DFT results

La2Sc in P-62m | DFT-r2SCAN | NN La–Sc separation 3.42 angstrom
C18H20Cl6N2Si2 in P-1 | r²SCAN+rVV10 | NN H–C separation 1.08 angstrom | shortest C–C bond length 1.34 angstrom | NN N–C separation 1.41 angstrom | NN N–Si separation 1.70 angstrom | NN Si–Cl separation 2.03 angstrom
Rb2In2SnO6 in C2/m | DFT-r2SCAN | NN Sn–O separation 2.10 angstrom | NN In–O separation 2.20 angstrom | NN Rb–O separation 2.87 angstrom
Mg3Au8 in C2/m | DFT-r2SCAN | shortest Au–Au bond length 2.81 angstrom | NN Mg–Au separation 2.85 angstrom
CuAs2 in P21/c | DFT-r2SCAN | NN Cu–As separation 2.39 angstrom
CsCdScO3 in Cmcm | DFT-r2SCAN | NN Sc–O separation 1.92 angstrom | NN Cd–O separation 2.19 angstrom | NN Cs–O separation 2.98 angstrom
CaMg7 in Fm-3m | DFT-r2SCAN | NN Ca–Mg separation 3.29 angstrom | shortest Mg–Mg bond length 3.29 angstrom
Sr2Ni3Zn2 in C2/m | DFT-r2SCAN | shortest Ni–Ni bond length 2.27 angstrom | NN Ni–Zn separation 2.44 angstrom | NN Sr–Zn separation 3.10 angstrom